Calculations on Gd₂Ni₂O₅ (R32) with r2SCAN+U yield an average volume per atom of 13.1 Å3/atom.
Calculations on Zn2Sc2O5 (P21) with r2SCAN yield an E_f of -2.82 eV per atom.
Calculations on TiRuS₃ (P-1) with r2SCAN+rVV10 yield a calculated direct band gap of 0.58 eV.
With r2SCAN+rVV10, we obtain for CoGa₂Se₃ (P-3m1) an average volume per atom of 23.3 Å3/atom.
With r2SCAN, we obtain for Ga₃ZrO₆ (P2₁/c) an E_f of -2.47 eV per atom.
With r2SCAN+rVV10, we obtain for Ca₅Si₆O₁₇·6H₂O (Cm) a magnetic moment per atom of 0.00 Bohr magnetons per atom.
Calculations on tungsten pentoxide (P-3m1) with r2SCAN+U yield an E_f of -1.96 eV per atom. In experiments on W2O5 (phase not stated), the formation enthalpy is -1419.2 kJ/mol, or -2.1013 eV/atom.
Calculations on TaCo3CuAs4 (P21/m) with r2SCAN+rVV10 yield a mass density of 9.52 g cm⁻³, a decomposition energy ΔEd (compound minus competing phases) of 66 meV atom⁻¹, an atomisation energy per atom of 4.66 eV per atom and a density of states at the Fermi level of 0.41 per eV per atom.
With r2SCAN+rVV10, we obtain for MgNiFeSnSe₄ (Pmmm) a largest site-resolved magnetic moment of 3.16 μB, a magnetic polarization J of 0.02 T, an absolute DOS spin polarization at EF of 43 % and a magnetic energy difference ΔE = E_other − EFM (lowest-energy other order) of -204 meV per magnetic atom.
Calculations on Pr₃Lu₃CrSbTe (Pnnm) with r2SCAN+DMFT at 600 K with a fixed double counting (remark: 4f levels left out) yield a share of the density of states projected onto magnetic ions at the poorer gap edge in dynamical mean-field theory (0 if there is no gap or a wide band sets it) of 0.00 %.
Calculations on Fe₈Ti₃O₁₈ (C2/m) with r2SCAN+U yield a modulus of rigidity (G) of 47 GPa and an elastic modulus of 124 GPa.
Calculations on BiSnCl₅ (C2) with r2SCAN+rVV10 yield an average volume per atom of 26.1 Å3/atom.
With r2SCAN, we obtain for Nb₃N₂ (P6₃22) an E_f of -1.11 eV per atom.
Calculations on ZrFe (Cmcm) (double counting: fixed, bands: r2scan, kelvin: 600) with r2SCAN+DMFT at 600 K with a fixed double counting yield a share of the density of states projected onto magnetic ions at the poorer gap edge in dynamical mean-field theory (0 if there is no gap or a wide band sets it) of 0.00 %.
Calculations on Cr₃As (Pm-3n) with r2SCAN yield a magnetic moment per atom of 0.00 Bohr magnetons per atom.
With r2SCAN, we obtain for FeGe2 (I4/mcm) an E_f of 0.10 eV per atom.
Calculations on Co₂HfGe (Fm-3m) with r2SCAN yield a magnetic moment per atom of 0.50 Bohr magnetons per atom.
With r2SCAN+U, we obtain for Co₃AuO₆ (P-1) an average volume per atom of 10.6 Å3/atom.
With r2SCAN, we obtain for Al9P (Pmm2) an average volume per atom of 17.1 Å3/atom.
Calculations on Ba₂MnF₇ (I4cm) with PET-OMat, harmonic, on a structure that the potential relaxed and DFT didn't yield a lowest Γ-point optical phonon frequency from a machine-learned potential (negative if imaginary) of 51 cm-1, an ω_max(Γ) (MLIP, no LO-TO splitting) of 586 cm-1, a phonon ω_min over cell-doubling q (ML potential, < 0 if imaginary) of -28 cm-1, a largest imaginary phonon frequency from a machine-learning potential (given as negative, 0 if none) of -28 cm-1 and a maximum phonon frequency (machine-learning potential) of 621 cm-1.
With r2SCAN+U, we obtain for Na2CuCoF7 (C2/c) a mass density of 3.70 g cm⁻³.
Calculations on the (111) surface of NiAlBO4 (Pnma) with r2SCAN yield a surface formation energy of 1.67 J/m^2.
With r2SCAN+U, we obtain for RbCr₄O₈ (I4/m) a magnetic moment per atom of 0.69 Bohr magnetons per atom.
Calculations on Ta2N (P-3m1) with r2SCAN yield a bulk modulus K of 292 GPa. Experiment gives Ta2N (phase not stated) a bulk modulus of 360 GPa.